Calculated properties

Q: What does r²SCAN+U give for CsFe2F5 [No. 139]?
A: The theoretical density is 3.64 g/cm³ and the formation energy ΔEcp relative to the most competing phases is 211 meV atom⁻¹.

Q: What does r²SCAN give for Ni4CuAl8 [No. 166]?
A: The theoretical density is 4.68 g/cm³, the formation energy ΔEcp relative to the most competing phases is 18 meV atom⁻¹, the crystal binding energy relative to isolated atoms is 4.48 eV per atom and the density of states at the Fermi level is 0.25 per eV per atom.

Q: What does GGA-PBE give for TaPtZn [P63/mmc]?
A: The theoretical density is 15.64 g/cm³, the formation energy ΔEcp relative to the most competing phases is 18 meV atom⁻¹, the crystal binding energy relative to isolated atoms is 5.39 eV per atom and the density of states at the Fermi level is 0.42 per eV per atom.

Q: What does r²SCAN give for SrMgMnN2 [P-3m1]?
A: The theoretical density is 4.59 g/cm³, the formation energy ΔEcp relative to the most competing phases is 60 meV atom⁻¹ and the crystal binding energy relative to isolated atoms is 4.02 eV per atom.

Q: What does GGA-PBE give for BeCN2 [No. 119]?
A: The theoretical density is 2.11 g/cm³, the formation energy ΔEcp relative to the most competing phases is 11 meV atom⁻¹ and the crystal binding energy relative to isolated atoms is 5.97 eV per atom.

Q: What does r²SCAN+rVV10 give for Na2AuSb [Cmcm]?
A: The theoretical density is 6.03 g/cm³, the formation energy ΔEcp relative to the most competing phases is -45 meV atom⁻¹ and the crystal binding energy relative to isolated atoms is 2.73 eV per atom.

Q: What does r²SCAN give for NaGeSbO5 [No. 15]?
A: The theoretical density is 5.00 g/cm³, the formation energy ΔEcp relative to the most competing phases is -18 meV atom⁻¹ and the crystal binding energy relative to isolated atoms is 4.53 eV per atom.

Task: estimate the r²SCAN+U result for Mg7Fe3O10 [P-1].
Answer: theoretical density 4.30 g/cm³ and formation energy ΔEcp relative to the most competing phases 11 meV atom⁻¹

Q: What does GGA-PBE give for NaLiBeCl4 [No. 82]?
A: The theoretical density is 1.66 g/cm³, the formation energy ΔEcp relative to the most competing phases is 12 meV atom⁻¹ and the crystal binding energy relative to isolated atoms is 3.43 eV per atom.

Task: estimate the r²SCAN result for YPt2Tl [No. 51].
Answer: theoretical density 13.17 g/cm³, formation energy ΔEcp relative to the most competing phases 91 meV atom⁻¹, crystal binding energy relative to isolated atoms 5.21 eV per atom and density of states at the Fermi level 0.47 per eV per atom

Task: estimate the r²SCAN result for Tl2Cd2Te3 [No. 115].
Answer: theoretical density 6.86 g/cm³, formation energy ΔEcp relative to the most competing phases 47 meV atom⁻¹ and crystal binding energy relative to isolated atoms 2.30 eV per atom

Task: estimate the r²SCAN result for LiBSe2 [No. 122].
Answer: theoretical density 4.10 g/cm³, formation energy ΔEcp relative to the most competing phases -13 meV atom⁻¹ and crystal binding energy relative to isolated atoms 3.87 eV per atom

Q: What does r²SCAN give for Y2MgF8 [No. 12]?
A: The theoretical density is 4.14 g/cm³, the formation energy ΔEcp relative to the most competing phases is 41 meV atom⁻¹ and the crystal binding energy relative to isolated atoms is 5.81 eV per atom.

Q: What does r²SCAN give for Li2CuN [No. 33]?
A: The theoretical density is 3.75 g/cm³, the formation energy ΔEcp relative to the most competing phases is 170 meV atom⁻¹ and the crystal binding energy relative to isolated atoms is 3.16 eV per atom.

Task: estimate the r²SCAN result for CsCdAlSe3 [No. 17].
Answer: theoretical density 4.73 g/cm³ and formation energy ΔEcp relative to the most competing phases 27 meV atom⁻¹

Q: What does r²SCAN give for KLaTiReO6 [No. 131]?
A: The theoretical density is 6.89 g/cm³, the formation energy ΔEcp relative to the most competing phases is 55 meV atom⁻¹, the crystal binding energy relative to isolated atoms is 6.19 eV per atom and the density of states at the Fermi level is 0.05 per eV per atom.

Q: What does r²SCAN give for brannerite-type magnesium metavanadate?
A: The theoretical density is 3.66 g/cm³ and the crystal binding energy relative to isolated atoms is 5.77 eV per atom.

Q: What does r²SCAN+U give for CuFeF6 [No. 148]?
A: The theoretical density is 4.07 g/cm³ and the formation energy ΔEcp relative to the most competing phases is -4 meV atom⁻¹.

Task: estimate the r²SCAN result for Hf3PdAu2Al3 [No. 119].
Answer: theoretical density 10.22 g/cm³, crystal binding energy relative to isolated atoms 5.10 eV per atom and density of states at the Fermi level 0.81 per eV per atom

Q: What does GGA-PBE give for LaRhZn [No. 62]?
A: The theoretical density is 8.13 g/cm³, the formation energy ΔEcp relative to the most competing phases is -109 meV atom⁻¹, the crystal binding energy relative to isolated atoms is 4.35 eV per atom and the density of states at the Fermi level is 0.51 per eV per atom.

Task: estimate the r²SCAN result for CaAl2O(BO3)2 [R-3c].
Answer: theoretical density 2.41 g/cm³, formation energy ΔEcp relative to the most competing phases 20 meV atom⁻¹ and crystal binding energy relative to isolated atoms 6.53 eV per atom

Task: estimate the r²SCAN+rVV10 result for MnP-type rhodium monoarsenide.
Answer: theoretical density 9.56 g/cm³, formation energy ΔEcp relative to the most competing phases 14 meV atom⁻¹, crystal binding energy relative to isolated atoms 4.98 eV per atom and density of states at the Fermi level 0.42 per eV per atom
In experiments on it, the density is 9.72 g/cm³ (cherepanovite, natural mineral with minor Ru, Pt, Ni, calculated from X-ray cell).

Q: What does r²SCAN give for ZrBe2 [No. 191]?
A: The theoretical density is 4.43 g/cm³, the crystal binding energy relative to isolated atoms is 4.62 eV per atom and the density of states at the Fermi level is 0.56 per eV per atom.
As measured, ZrBe2 (P6/mmm) has a density of 4.429 g/cm³ (X-ray density).

Q: What does r²SCAN give for Zr2VFe3 [No. 194]?
A: The theoretical density is 7.22 g/cm³, the formation energy ΔEcp relative to the most competing phases is 15 meV atom⁻¹, the crystal binding energy relative to isolated atoms is 5.15 eV per atom and the density of states at the Fermi level is 0.70 per eV per atom.